an adsorbed tin cluster of 2 atoms on clean GaAs(110) (unreacted with the surface) was studied in r2SCAN+rVV10 (remark: this method missed its lab check), where its E(heaped or upright) − E(flat-lying) equals 1.36 eV.
Within rev-vdW-DF2, Ag_6/SiO$_2$(101) (α-cristobalite, 2.4 OSiMe3 nm⁻², 2.4 OH nm⁻²) (unreacted with the surface) (remark: the same calculation in r2SCAN+rVV10 missed its lab check; may include a change of the surface itself; an atom lies within the surface; a lower flat form between the capping groups may have been missed; the flat form isn't level) is found to have an E(heaped or upright) − E(flat-lying) of -0.29 eV.
an adsorbed manganese cluster of 6 atoms on clean MgO(100) (unreacted with the surface) was studied in rev-vdW-DF2 (remark: the same calculation in r2SCAN+rVV10 missed its lab check), where its E(heaped or upright) − E(flat-lying) equals -1.35 eV.
a 4-atom W cluster on bare monoclinic ZrO2(-111) (unreacted with the surface) was studied in PBEsol (remark: the same calculation in r2SCAN+rVV10 missed its lab check), where its E(heaped or upright) − E(flat-lying) equals 0.03 eV.